r2SCAN+rVV10 run on a free-standing (011) film of 8 cation layers cut from polar orthorhombic (Pca21) Hf0.5Zr0.5O2, polar axis c, Hf and Zr in alternate planes, 1×2 cell, with 3 × (OH⁻ added on the positive face and H⁺ added on the negative face) per 75 Å² cell (remark: not checked against measurements; it may have no barrier to the lower form; only metastable) finished: layer-averaged bond length for cation layer 7 (layer 1 at the positive polar face) = 2.134 Å, layer-averaged bond length for cation layer 8 (layer 1 at the positive polar face) = 2.072 Å